Task: estimate the HSE06 result for a (100)-oriented ScGe2 surface (Cmcm, No. 63) (d_slab = 5.8 Å).
Answer: density of states within about 0.2 eV of the Fermi level 0.521 states/eV per atom

Q: What does r²SCAN give for a (10-10)-oriented ordered W1.5Mo1.5Al surface (R32, No. 155) (d_slab = 4.0 Å)?
A: The surface energy is 2.89 J/m2.

Q: What does SevenNet-0 (machine-learned potential) give for La2Cu2O5 (C2/m)?
A: The lowest optical phonon at the zone centre (negative if imaginary) is 71.17 cm⁻¹.

Q: What does PBEsol give for Pb4SnSe2Te3 (Cm)?
A: The elastic Debye temperature is 197.0 K.

Task: estimate the v2-sregTM result for a Ca-on-Mg substitution in Mg2Pt3Si (R-3m, No. 166) (on 1 of 8 sublattice sites).
Answer: density of states within about 0.4 eV of the Fermi level 0.276 states/eV per atom

Task: estimate the PBEsol result for Ga6Al2N7P (P3m1, No. 156).
Answer: formation energy -0.65 eV/atom

Q: What does PBEsol give for Mn substituting for Ru (next to 4 Mo, 4 Ni and 4 Ru) in MoRu4Ni3 (Pmm2) (1 in 16)?
A: The substitution energy is -0.04 eV.

Task: estimate the r²SCAN result for a P-on-As substitution (site 1 of 3) in Ca2MnNi3As4 (C222, No. 21) (on 1 of 12 sublattice sites) (remark: doubtful: it includes the strain energy of another functional's geometry).
Answer: substitution energy -0.36 eV

Task: estimate the r²SCAN result for a C-on-P substitution in LaPd4P2 (P42/mnm, No. 136) (on 1 of 8 sublattice sites).
Answer: substitution energy 3.87 eV

Task: estimate the PBEsol result for Pt2NiCu3 (I41/amd, No. 141).
Answer: lowest optical phonon at the zone centre (negative if imaginary) 68.48 cm⁻¹

Task: estimate the PBEsol result for a neutral Hf vacancy (next to 6 C) in Hf4BC3 (Pm-3m) (32-atom cell).
Answer: density of states within about 0.4 eV of the Fermi level 0.345 states/eV per atom

Q: What does PBEsol give for a (11-20)-oriented TaCrAlC surface (P-6m2, No. 187) (d_slab = 7.4 Å) (remark: doubtful)?
A: The net magnetic moment is 0.20 μB/atom.

Task: estimate the HSE06 result for a neutral Se monovacancy (site 1 of 3) in Zn3Se2Te (C222, No. 21) (24 atoms per supercell, pure elements as reference) (remark: doubtful: it includes the strain energy of another functional's geometry).
Answer: formation energy 3.69 eV

Q: What does HSE06 give for Ba3SrZr2S4Te4 (Amm2)?
A: The density is 5.038 g/cm³, the mean distance to the nearest neighbour is 2.873 Å, the lattice constant a is 7.081 Å, the lattice constant b is 7.082 Å, the lattice constant c is 17.36 Å and the mean distance from Ba to its 9 nearest neighbours is 3.495 Å.

Q: What does RS-DDH give for a neutral O interstitial in GaAl3N3P (Cm) (32-atom cell)?
A: The calculated widest gap near the Fermi level is 1.086 eV and the calculated gap between filled and empty levels is 1.086 eV.

Task: estimate the HSE06 result for the (11-20) surface of Ti4AuC2As (P-6m2) (7.7 Å film).
Answer: calculated band gap 0.00 eV